Compound  Space group  System  Theory  Remark  Result
Cu2CdGeTe2Se2  C2  F on Se's site  DD-RSH-CAM  -  trap level Et − Ev (−/+) 0.67 eV; trap depth Ec − Et (−/+) 0.38 eV
wurtzstannite HgCu2GeS4  -  hydrogen interstitial  hybrid DFT (HSE06)  further charges may be stable  trap level Et − Ev (−/+) 1.09 eV; trap depth Ec − Et (−/+) 0.10 eV
ZrSiO4  I41/amd  P on Si's site  r²SCAN with HSE06 band edges  -  trap level Et − Ev (0/+) 5.46 eV; trap depth Ec − Et (0/+) 0.98 eV
Hf2N2S  No. 71  native sulfur interstitial  r²SCAN with HSE06 band edges  further charges may be stable  trap level Et − Ev (2−/0) 1.98 eV; trap depth Ec − Et (2−/0) 1.22 eV
2H-molybdenum ditelluride  No. 194  nitrogen atom occupying a tellurium lattice site  r²SCAN+rVV10 with HSE06 band edges  -  trap level Et − Ev (−/0) 0.35 eV; trap depth Ec − Et (−/0) 0.84 eV
schafarzikite-type zinc antimonite  -  tin atom occupying an antimony lattice site  r²SCAN with HSE06 band edges  -  trap level Et − Ev (−/0) 1.50 eV; trap depth Ec − Et (−/0) 2.12 eV
SrLaInO4  Pca21  N on O's site, site 4a at 0.03 0.95 0.69  r²SCAN with HSE06 band edges  further charges may be stable  trap level Et − Ev (0/3+) 0.95 eV; trap depth Ec − Et (0/3+) 3.36 eV; trap level Et − Ev (−/0) 1.80 eV; trap depth Ec − Et (−/0) 2.51 eV
MgBaTe2  No. 62  nitrogen atom occupying a tellurium lattice site, 4c (0.13, 0.25, 0.75)  hybrid DFT (HSE06)  further charges may be stable  trap level Et − Ev (−/+) 0.42 eV; trap depth Ec − Et (−/+) 1.53 eV
W2O11P2  No. 62  vacancy on the oxygen sublattice, 4c (0.33, 0.25, 0.52)  r²SCAN with HSE06 band edges  further charges may be stable  trap level Et − Ev (+/2+) 3.11 eV; trap depth Ec − Et (+/2+) 0.85 eV
BaGe2As2  No. 105  selenium atom occupying an arsenic lattice site  DD-RSH-CAM  -  trap level Et − Ev (0/+) 0.63 eV; trap depth Ec − Et (0/+) 0.01 eV
MgB9N  No. 166  vacancy on the boron sublattice, Wyck. 18h, x/a = 0.11, y/b = 0.89, z/c = 0.54  r²SCAN with HSE06 band edges  -  trap level Et − Ev (2−/−) 2.07 eV; trap depth Ec − Et (2−/−) 0.30 eV
BeSiAsP  I212121  Nb on Si's site  hybrid DFT (HSE06)  -  trap level Et − Ev (0/+) 0.40 eV; trap depth Ec − Et (0/+) 1.12 eV; trap level Et − Ev (−/0) 1.29 eV; trap depth Ec − Et (−/0) 0.24 eV